At the PBEsol level, BaHfPb2O6 (space group F-43m) (remark: doubtful) shows a hole effective mass mh* harmonically averaged over directions of 1.753 m0. At the MACE-MPA-0 (machine-learned potential) level, Ta2IrAl3 (space group P63/mmc) shows a c44 of 94.45 GPa, a Voigt-Reuss-Hill Poisson ratio ν_VRH of 0.299, a longitudinal sound speed in the polycrystalline material of 5.261 km/s, a transverse wave speed cT in a polycrystalline solid of 2.819 km/s and a Debye temperature from elastic constants of 375.1 K. At the MACE-MPA-0 (machine-learned potential) level, Ag7Ga (space group Fmmm) shows a heat of formation of -0.02 eV atom⁻¹. At the HSE06 level, Hf2Fe2Ir2AlGa (space group P-4m2) shows a theoretical minimum direct band gap of 1.307 eV and a 50th-percentile optical transition energy of 3.533 eV. At the PBEsol level, SrCu2Se4 (space group I41/a) shows a heat of formation of -0.56 eV atom⁻¹. According to LDA, Ni2AuIn (space group P4/mmm) (remark: doubtful: it includes the strain energy of another functional's geometry) has a heat of formation of -0.13 eV atom⁻¹. At the r²SCAN level, NbSn2 (space group Fddd) shows a maximum distance from Sn to its first-shell neighbors of 3.658 Å. At the SCAN+rVV10 level, LuMn2Ge2 (space group I4/mmm) shows a net spin moment of 1.43 μB per atom. According to HSE06, CoPtPd2Si5 (space group P3m1) (+3% strain along [0001], no Poisson relaxation) has a theoretical band-gap energy of 0.00 eV. According to r²SCAN, Pb3Hg3S2Se4 (space group Cm) has a hole effective mass mh* harmonically averaged over directions of 0.551 m0. At the LDA (VWN) level, PtCu3 (space group Pm-3m) (-1.5% [110] uniaxial strain) (remark: doubtful) shows a mean Fermi speed of 5.079 10⁵ m/s. According to TASK, Ag2Ga2STe3 (space group Pm) (P1 ordered phase, 50% dissimilar pairs) has an average DOS within approximately ±0.4 eV of the Fermi level of 0.162 states/eV per atom. According to N12-SX, C5FeO5 (space group C2/c) (at p = 4 GPa) has a theoretical band-gap energy of 4.71 eV. At the HSE06 level, SrSbS4 (space group P-1) shows a theoretical band-gap energy of 1.55 eV. According to PBEsol, LiLaO2 (space group R-3m) has a theoretical minimum direct band gap of 4.334 eV. According to PET-OMAD-S (machine-learned potential), Zr4NiPt3Ge4 (space group Pm) (+3% [010] uniaxial strain) has an energy difference ΔE with respect to the unstrained lattice of 6.903 meV atom⁻¹ and a stress along the uniaxial loading direction (positive for tension) of 4.379 GPa. According to PBEsol, Ru7Ni (space group Pmmm) has a heat of formation of 0.13 eV atom⁻¹. According to r²SCAN, SrY4Se5 (space group R-3m) (+0.75% shear strain between [0001] and [1-100]) has a mean nearest-neighbour distance of 2.891 Å, a d_min(Sr–first shell) of 3.048 Å and a maximum distance from Sr to its first-shell neighbors of 3.069 Å. According to PBEsol, ScTiCu2Si2 (space group P21/m) (cell parameters taken from ZrScCu2Si2) has an average DOS within approximately ±0.4 eV of the Fermi level of 0.549 states/eV per atom. According to r²SCAN, TiAgCuAl (space group F-43m) has a c44 of 82.71 GPa and a Voigt-Reuss-Hill Poisson ratio ν_VRH of 0.364. At the HSE06+D3(BJ) level, C16H14IN3S2 (space group P1) (at p = 6 GPa) shows a theoretical minimum direct band gap of 3.330 eV. According to SevenNet-0 (machine-learned potential), AgCuZnGeTe4 (space group I-4) (biaxial ε∥ = +1%, (001) plane) has a volume of 29.9 Å³ per atom. At the MACE-MPA-0 (machine-learned potential) level, Ir4Co (space group R-3m) shows a heat of formation of 0.03 eV atom⁻¹. At the r²SCAN level, FeGeOS (space group P4/nmm) shows a net spin moment of 0.98 μB per atom.